Simulation summary

crystal & symmetry & system & method & result \\
\hline
InAl3As4 & P-43m & Au on Al's site, an ordered alloy & DD-RSH-CAM & zero-phonon line for hole capture in charge state -2 1.19 eV; Franck–Condon shift for hole capture at charge -2 0.17 eV; ⟨ħω⟩ (h⁺ capture, initial q = -2) 24 meV; Huang–Rhys factor S (lower bound, hole capture, q = -2) 6.8; ΔEb (classical, nonradiative hole capture, q = -2) 1.59 eV; free-to-bound emission peak (radiative hole capture, initial q = -2) 1.02 eV \\
Zn4SeS3 & P-43m & Ta on Zn's site, an ordered alloy & HSE06 & zero-phonon line energy E_ZPL for capture of an electron by the defect with charge +2 1.89 eV; reorganisation energy λ for electron capture by a centre of charge +2 0.32 eV; mean phonon energy ħω for electron capture at q = +2 33 meV; lower-bound Huang-Rhys factor for capture of an electron by the defect with charge +2 9.9; classical activation energy for non-radiative electron capture by a centre of charge +2 1.90 eV; luminescence band maximum for radiative capture of an electron by the defect with charge +2 1.57 eV \\